DFT results

HSE06+D3 run on MgI2 in P3m1, No. 156, sheet, 2 layers finished: calculated smallest direct gap = 4.951 eV, hole effective mass mh* harmonically averaged over directions = 0.665 m_e
optB88-vdW run on Nb4SbSe8 in F-43m, (001) surface, 15.8 Å film finished: near-Fermi-level density of states (DOS, window half-width ≈ 0.2 eV) = 0.477 states/eV per atom
LDA run on Ru2Ni3Al5 in Cmmm, No. 65 (remark: doubtful: it includes the strain energy of another functional's geometry) finished: formation energy per atom = -0.68 eV atom⁻¹
MEAM (force field) run on Pt3Ni5 in R3m, No. 160 finished: Voigt–Reuss–Hill shear modulus = 76.07 GPa, E_Hill = 204.9 GPa, second-order elastic constant C11 = 362.4 GPa, second-order elastic constant C12 = 177.6 GPa, second-order elastic constant C13 = 159.1 GPa, second-order elastic constant C33 = 298.2 GPa
OFR2 run on FeNiRh4S8 in F-43m, No. 216 finished: near-Fermi-level density of states (DOS, window half-width ≈ 0.4 eV) = 0.576 states/eV per atom
optB86b-vdW run on HfSb2 in P4/nmm, No. 129, neutral Sb-on-Hf antisite defect, 24-atom cell finished: near-Fermi-level density of states (DOS, window half-width ≈ 0.4 eV) = 0.391 states/eV per atom
BLYP run on Ta2W3Mo2 (0001) surface in R-3m, No. 166, 12.9 Å film finished: work function Φ = 3.74 eV
PBEsol run on Ti2HfNb2C5 in R3m, Ta substituting for Nb (site 2 of 2), 1 in 8 finished: near-Fermi-level density of states (DOS, window half-width ≈ 0.4 eV) = 0.275 states/eV per atom
vdW-DF-C09 run on CaLaCo4P4 (101) surface in P4/mmm, No. 123, 14.2 Å film finished: magnetic moment per atom = 0.10 Bohr magnetons per atom
r²SCAN+SOC run on Ca3InN3 in P63/m, (0001) surface, 12.5 Å film finished: calculated electronic band gap = 1.05 eV
PBEsol run on SrCuMnSe3 (010) surface in P21/m, No. 11, 5.9 Å film finished: magnetic moment per atom = 0.67 Bohr magnetons per atom
LDA run on LiPd2 in Fd-3m, neutral Pd vacancy, 24-atom cell finished: near-Fermi-level density of states (DOS, window half-width ≈ 0.4 eV) = 0.640 states/eV per atom
r2SCAN run on MoRh4Pt4 (100) surface in I4/mmm, No. 139, 12.2 Å film finished: work function Φ = 5.07 eV
DD-RSH-CAM run on La2YLuO6 in P21/c, No. 14 finished: calculated widest gap in the density of states around EF = 7.727 eV, calculated energy gap between occupied and unoccupied states = 7.727 eV
HSE12 run on PuSb in Fm-3m finished: near-Fermi-level density of states (DOS, window half-width ≈ 0.2 eV) = 1.115 states/eV per atom, spin polarization P close to the Fermi level = 86.78 %, maximum atom-resolved spin moment = 5.026 μB [expt.: ordered moment = 0.63 μB (for Pu)]
r2SCAN run on Cd6Hg12Zn3Te19I2 in Cm, close pair finished: calculated energy gap between occupied and unoccupied states = 0.000 eV